DFT results

Au2P2S6 (space group C2/m)
functional: r2SCAN+rVV10
C11: 55.9 GPa
C12: 21.4 GPa
C13: 6.6 GPa
C22: 129 GPa
C23: 15.9 GPa
C33: 30.2 GPa